crystal	symmetry	system	theory	remark	result
diamond cubic silicon	Fd-3m	complex formed by Au on a lattice site and Te on a lattice site, charge -1, atom: Si with 3 Si at 2.32 to 2.33 Å and 1 Au at 2.34 Å, 2.3 Å from the defect	HSE06 ΔSCF on r²SCAN geometries	such values missed their lab check; one k-point can split like atoms by about 0.3 eV; the frozen core may make Si's shifts 10 to 20% too large	Si 2p BE shift vs. pristine crystal -1.09 eV
4H-silicon carbide	-	complex formed by a B atom occupying a C lattice site and Si on the C site, 4H polytype, charge 0, spin 1/2, on the quasi-cubic site of C and the quasi-cubic site of C, about C1 symmetry, nucleus: Si with 2 C at 1.85 Å, 1 B at 1.92 Å and 1 Si at 2.19 Å, 1.92 Å from the atom with the most spin	DD-PBE0 on HSE06 geometries	-	spin-up minus spin-down electron count in the atom's Voronoi cell 0.116 electrons
amorphous Si3N4 substrate covered with NH2 at 4.3 per nm² and NH at 4.3 per nm²	-	etch step (*N)SiF3 + HF(g) + H2O(g) → *NH + H2O(g) + SiF4(g) (HF breaking the last Si-N back bond, with H2O as the proton's relay; once the site has reacted with 2 HF; the site also has a dative bond to *NH2), at the Si that starts bonded to F at 1.61, F at 1.61, F at 1.63, N at 1.72 and N at 2.15 Å, whose 1.72 Å bond breaks, 1.16 nm² cell	transition-state theory on HSE06-D3(BJ)//r²SCAN+rVV10 with a ωB97M-V cluster correction	r2SCAN+rVV10 missed its lab check on barriers; a higher saddle may lie on the way; its edge-sharing tetrahedra may be unusually reactive; one patch of a glass that a learned potential made; one site of one small amorphous model; the surface is metastable, as it has a lower form	log10 of the rate constant in s⁻¹ for reaction from the adsorbed state at 25 °C -17.4; log10 of the rate constant in s⁻¹ for reaction from the adsorbed state at 250 °C -5.2; log10 of the rate constant in s⁻¹ for reaction from the adsorbed state at 600 °C 1.3
bare Co(0001) surface	-	Si atom (in SiH; bonded to H, and to 3 Co of the surface) of the adsorbed product of the step SiH2* → SiH* + H* (earlier: SiH4 dissociates at its bond to H, then the fragment gives H to the face), coverage 1.19 per nm²	r²SCAN on r²SCAN+rVV10 geometries	the product may have lower forms	Si Bader charge (ground state) 1.05 e; atoms-in-molecules (AIM) charge on Si with the core vacancy present and its charge counted 0.04 e; adsorbate Bader electron gain in the core-hole state (overstates charge transfer) 1.67
C	Fd-3m	Tc on C's site, net spin 1 μB at charge 0 and 0 μB at charge -1	HISS	such values missed their lab check	PL band width W(0 K) for electron capture by the 0 state 0.12 eV; free-to-bound emission linewidth at 0 K (hole capture in charge state -1) 0.12 eV
the gas-phase protolysis Ga(C2H5)2F + HF → Ga(C2H5)F2 + C2H6	-	-	ωB97X-D3(BJ)	-	entropy change from separated reactants to the transition state on the singlet potential energy surface at 298 K and 1 bar -142.5 J/(mol K); ZPE correction to the singlet barrier height measured from the isolated reactants -0.1 kJ mol⁻¹
transfer of one nitrogen atom from N2O* to the surface, leaving NO*, on Rh(111) initially covered with 1.9 EtCp groups/nm²	-	1.57 nm² cell	harmonic transition-state theory on r²SCAN+rVV10//rev-vdW-DF2	the same calculation in rev-vdW-DF2 missed its lab check on clean surfaces' barriers; the slab's lower magnetic state isn't used	log10(kf/s⁻¹) at 200 °C 6.7; log10(kf/s⁻¹) at 300 °C 7.8; log10(kf/s⁻¹) at 400 °C 8.6; base-10 logarithm of the per-site reverse rate constant in s⁻¹ at 300 °C and unit coverages -7.8; log₁₀ of the reaction probability per gas-surface collision at 300 °C, without blocking by the layer -0.1
zinc telluride	F-43m	complex formed by a Te-site vacancy and an interstitial H atom, charge +1, C2v symmetry, local vibrational mode: the 2nd highest of 4 found about its light atoms, a bend or wag of H across its bonds to Zn and Zn	HSE06 at r²SCAN's lattice	-	harmonic wavenumber for a supercell of 64 lattice sites with single-k-point sampling 730 cm⁻¹
the gas-phase protolysis Ta(OH)2Br3 + H2O → Ta(OH)3Br2 + HBr	-	-	transition-state theory with Eckart tunneling on PW6B95-D3(BJ)//ωB97X-D3(BJ)	the same calculation in ωB97M-V missed its lab check on rates; a lower saddle may exist	log10(k∞/cm³ molecule⁻¹ s⁻¹) at 100 °C -14.7; log10(k∞/cm³ molecule⁻¹ s⁻¹) at 200 °C -14.6; log10(k∞/cm³ molecule⁻¹ s⁻¹) at 300 °C -14.5; log10(k∞/cm³ molecule⁻¹ s⁻¹) at 400 °C -14.5
amorphous GaZnO_x (Ga/Zn = 2/1)	-	H atom (of a hydroxyl; nearest O at 0.979 and 2.10 Å; its O has Ga at 1.87 Å (which has 4 O), Zn at 2.06 Å (4 O), Ga at 2.32 Å (6 O)) at an O vacancy holding two H (charge +2; as one H on metal and a hydroxyl; the missing O was bonded to 2 Ga and 1 Zn; nearest metals Ga at 1.7 Å, Zn at 2.0 Å, Ga at 2.5 Å, Zn at 2.9 Å and Ga at 3.1 Å)	DFT (r2SCAN)	such values missed their lab check, which had only other elements; a learned potential made the glass; includes a lasting rearrangement of the glass	C_Q(²H) 0.254 MHz; asymmetry parameter η of the electric field gradient tensor 0.02
amorphous In-Zn oxide (In:Zn = 5:1)	-	O atom (neighbours In at 2.17 Å (which has 6 O), In at 2.19 Å (5 O), In at 2.25 Å (5 O), In at 2.41 Å (6 O); 1.79 Å from the defect) at an O vacancy (charge +2; the missing O was bonded to 4 In; nearest metals In at 2.1 Å, In at 2.2 Å, In at 2.3 Å, In at 2.3 Å and In at 3.4 Å)	LAK with a full core hole on r²SCAN geometries	such values missed their lab check; a learned potential made the glass; includes a lasting rearrangement of the glass	O K-edge absorption onset shift relative to the same atom without the defect 0.18 eV; O K-edge XAS spectral centroid relative to that of the same atom in the absence of the defect -0.54 eV
B substituting for Si at the coincidence interface of C54 TiSi2(001) with N-terminated TiN(111)	-	one solute atom per 1.38 nm², matched at 7:19 surface cells, rotated by 4.2°, TiN strained by -3.1% and -3.6%, with a the shortest axis and c the longest	RPBE	not checked against measurements; an idealized interface, with no sites tried inside the TiN; the solute relaxes over 1 Å off that site	solute binding energy at the most stable site relative to a substitutional site in bulk TiSi2, negative if bound -1.64 eV
Ruddlesden-Popper Sr5Ti4O13 with 4 Sr replaced by Pb per 2 formula units	-	lowest arrangement found, stress-free, space group P-1	DD-PBE0 on r²SCAN+rVV10 geometries	not checked against measurements	theoretical VBM–CBM gap 3.08 eV
amorphous InGaO_x (In/Ga = 3/1)	-	O atom (bonded to 3 In; 2.57 Å from the defect) at an O vacancy holding two H (charge +2; as one H on metal and a hydroxyl; the missing O was bonded to 2 In and 2 Ga; nearest metals Ga at 1.8 Å, In at 2.4 Å, Ga at 2.4 Å, In at 2.4 Å and Ga at 3.4 Å)	DFT (r2SCAN)	not checked against measurements; a learned potential made the glass; without the cell's charged background, about 0.2 eV higher per unit of positive charge; with the core hole its sign may differ	initial-state O 1s core-level shift (CLS) from the mean O binding energy in the defect-free film 0.05 eV; initial-state contribution to the O 1s binding energy shift, referenced to the same atom with no defect present 0.33 eV
amorphous indium gallium zinc oxide with an atomic ratio of In:Ga:Zn = 1:4:1	-	O atom (bonded to 3 Ga at 1.86 to 1.91 Å), defect-free, quenched sample 3	r²SCAN with semicore states	such values missed their lab check; a learned potential made the glass	NQCC C_Q for ¹⁷O 5.36 MHz
H2F3⁻ pathway for Si–O cleavage of the SiO_xN_y model cluster Si(NH2)3-OSiH3 in water	-	3 further explicit waters, etchant at 1 mol/L, associative path	r²SCAN-D4/SMD//B3LYP-D4	this method missed its lab check	ΔGRC relative to isolated reactants (T = 25 °C) -7.5 kJ mol⁻¹; activation free energy ΔG‡ from the isolated reactants to TS1 at 25 °C (H transfer with formation of the Si-F bond) 15.7 kJ mol⁻¹; ΔG(INT1, adduct) at 25 °C relative to separated reactants -48.7 kJ mol⁻¹; TS2 free energy vs. free reactants (2 H transfers, 25 °C) -34.7 kJ mol⁻¹; Gibbs free energy change from the separated reactants to the second intermediate, an adduct, at 25 °C -58.3 kJ mol⁻¹; relative Gibbs energy of TS3 at 25 °C (Si-O bond formation and H transfer, separated reactants = 0) -14.4 kJ mol⁻¹